r²SCAN+U predicts that Sr4Mn3O8Cl2 [I4/mmm] has a calculated gap slope with log volume of -0.40 eV and a log moment slope with log volume of 0.11.